DFT results

H at an O vacancy site in amorphous In W oxide with In and W in the atomic ratio 14:1, mean across sites | DD-PBE0 (remark: a learned potential made the glass; not checked against measurements; only 6 of 12 sites gave a value) | ΔE per H for filling the vacancy from H2(g), q = +2 (empty) → +1 (filled), E_F = E_CBM (negative = favorable): 0.05 eV